- La$_2$Pd$_2$ZnSn (space group Pmc2$_1$): SOGGA (remark: doubtful: it includes the strain energy of another functional's geometry) energy of mixing from LaPdZn and LaPdSn in the Pnma structure 17.98 meV/atom